GeSi5 in I-4m2, (001) biaxial strain, ε = -0.75%; PBE; calculated direct band gap: 0.649 eV
C2Si in P3m1, (0001) biaxial strain, ε = -3.6%; HSE06@PBE; calculated direct band gap: 3.874 eV